{"compound": "amorphous Ta3N5", "system": "one H2O molecule, at one cell's lowest site, centred 2.43 Å from the nearest atom of the undisturbed glass, closest contact H to N 1.54 Å, at rest", "method": "r2SCAN+rVV10", "remark": "a learned potential made the glass; for the intact gas, which may also react with the glass", "guest harm. vib. freq. (highest, glass fixed) [cm^-1]": 3520, "guest harm. vib. freq. (2nd highest, glass fixed) [cm^-1]": 2430, "3rd highest harmonic frequency from the guest-only partial Hessian [cm^-1]": 1540, "guest harm. vib. freq. (4th highest, glass fixed) [cm^-1]": 940, "guest harm. vib. freq. (5th highest, glass fixed) [cm^-1]": 800, "guest harm. vib. freq. (6th highest, glass fixed) [cm^-1]": 620}
{"compound": "alpha-Ga2O3", "space_group": "R-3c", "system": "Cr on Ga's site", "method": "DD-RSH-CAM", "nearest-neighbour Cr–O distance, charge state +2 [Å]": 1.78, "displacement of Cr from the lattice site in charge state +2 [Å]": 0.20, "nearest-neighbour Cr–O distance, charge state +1 [Å]": 1.84, "displacement of Cr from the lattice site in charge state +1 [Å]": 0.06, "nearest-neighbour Cr–O distance, charge state 0 [Å]": 1.97, "displacement of Cr from the lattice site in charge state 0 [Å]": 0.08}